Task: estimate the r2SCAN meta-GGA result for MgZr5N6 [C2/m].
Answer: mean Bader charge (Mg) 1.73 e, mean Bader charge (Zr) 2.05 e and mean Bader charge (N) -1.99 e

Task: estimate the r2SCAN meta-GGA result for tetragonal Ga4Rh5Mg [P4/mmm, #123].
Answer: mean Bader charge (Mg) 1.59 e, mean Bader charge (Rh) -0.85 e and mean Bader charge (Ga) 0.67 e